| compound | case | functional | remark | adsorption energy before reaction (negative if bound) [eV] | reaction energy (from the separated reactants to the product) [eV] | reaction energy (from the separated reactants to the product, at the best site found) [eV] |
|---|---|---|---|---|---|---|
| Si(100)-p(2×2) with tilted dimers and no adsorbates | reaction MgCp2 → Mg(C5H5)* + C5H5* (dissociative adsorption), cell cross-section 1.18 nm² parallel to the surface | r²SCAN+rVV10 | not checked against measurements | -1.11 | -1.50 | -2.14 |